Q: What does PET-OMAD-S (machine-learned potential) give for BaAg2Pb2 (I4/mmm)?
A: The volume is 28.2 Å³/atom.

Task: estimate the PET-OMat-S+D3(BJ) (machine-learned potential) result for Hf2SnSSe5 (Cm) (+2% [010] uniaxial strain).
Answer: volume 24.8 Å³/atom

Task: estimate the r²SCAN result for La2FeZnO6 (R-3) (remark: doubtful).
Answer: volume 11.9 Å³/atom

Task: estimate the vdW-DF3-opt2 result for CsRb2Na3Bi2 (R-3m).
Answer: volume 43.9 Å³/atom